DFT results

Calculations on Ti₂TaVC₄ [C2/m] ((001) biaxial strain, ε = -3%) with PBEsol yield a longest Ti bond length in the first coordination shell of 2.212 angstrom and a strain perpendicular to the (001) plane of 1.673 %.